Task: estimate the ωB97M-V/SMD//B3LYP-D4 with no outer waters result for the aqueous conversion of [MoO2(C7H4O3)(OH)(H2O)]⁻ (distorted octahedral, singlet, ligand bound by 1 carboxyl O and 1 phenolic O) to [MoO2(C7H4O3)(OH)]⁻ (trigonal bipyramidal, singlet, ligand bound by 1 carboxyl O and 1 phenolic O) (balanced by liquid water; ligand, in any protonation state: salicylate) (remark: not checked against measurements).
Answer: ΔG°(25 °C) -3.6 kJ/mol

Task: estimate the PBE0-D3(BJ)/SMD//B3LYP-D4 with no outer waters result for the aqueous conversion of [Ce(HSO4)(H2O)8]³⁺ (tricapped trigonal prismatic, singlet, ligand bound by 1 sulfuryl O, protonated at sulfuryl O) to [Ce(HSO4)(H2O)7]³⁺ (square antiprismatic, singlet, ligand bound by 1 sulfuryl O, protonated at sulfuryl O) (balanced by liquid water; ligand, in any protonation state: sulfate) (remark: not checked against measurements).
Answer: ΔG°(25 °C) -15.1 kJ/mol

Q: What does r2SCAN-D4/SMD//B3LYP-D4 with no outer waters give for the aqueous conversion of [Zn(C7H4O3)(H2O)4] (octahedral, singlet, ligand bound by 1 carboxyl O and 1 phenolic O) to [Zn(C7H4O3)(H2O)3] (trigonal bipyramidal, singlet, ligand bound by 1 carboxyl O and 1 phenolic O) (balanced by liquid water; ligand, in any protonation state: salicylate) (remark: not checked against measurements)?
A: The ΔG°(25 °C) is 0.3 kJ/mol.

Task: estimate the ωB97M-V/SMD//B3LYP-D4 with no outer waters result for the aqueous conversion of [Bi(C6H4O7)(H2O)3]⁻ (distorted pentagonal pyramidal, singlet, ligand bound by 1 alcohol O and 2 carboxyl O) to [Bi(C6H4O7)(H2O)2]⁻ (square pyramidal, singlet, ligand bound by 1 alcohol O and 2 carboxyl O) (balanced by liquid water; ligand, in any protonation state: citrate) (remark: not checked against measurements).
Answer: ΔG°(25 °C) -8.2 kJ/mol

Task: estimate the ωB97M-V/SMD//B3LYP-D4 with no outer waters result for the aqueous conversion of [InI2(H2O)4]⁺ (distorted octahedral, singlet) to [InI2(H2O)5]⁺ (pentagonal bipyramidal, singlet) (balanced by liquid water) (remark: not checked against measurements).
Answer: ΔG°(25 °C) 24.4 kJ/mol

Task: estimate the PBE0-D3(BJ)/SMD//B3LYP-D4 with no outer waters result for the aqueous conversion of [Mn(C4H3O6)(H2O)3]⁻ (octahedral, sextet, ligand bound by 1 alcohol O and 2 carboxyl O, protonated at alcohol O) to [Mn(C4H4O6)(OH)(H2O)2]⁻ (octahedral, sextet, ligand bound by 2 alcohol OH and 1 carboxyl O, protonated at coordinated alcohol O ×2) (balanced by liquid water; ligand, in any protonation state: L-tartrate) (remark: not checked against measurements).
Answer: ΔG°(25 °C) 6.6 kJ/mol

Task: estimate the ωB97M-V/SMD//B3LYP-D4 with no outer waters result for the aqueous conversion of [CuI2(H2O)3] (square pyramidal, doublet) to [CuI2(H2O)4] (octahedral, doublet) (balanced by liquid water) (remark: not checked against measurements).
Answer: ΔG°(25 °C) 10.1 kJ/mol

Q: What does PBE0-D3(BJ)/SMD//B3LYP-D4 with no outer waters give for the aqueous conversion of [Cu(C3H4N2)3(H2O)2]²⁺ (square pyramidal, doublet, ligand bound by 3 ring N, protonated at ring N ×3) to [Cu(C3H4N2)3(H2O)]²⁺ (square planar, doublet, ligand bound by 3 ring N, protonated at ring N ×3) (balanced by liquid water; ligand, in any protonation state: imidazole) (remark: not checked against measurements)?
A: The ΔG°(25 °C) is 8.7 kJ/mol.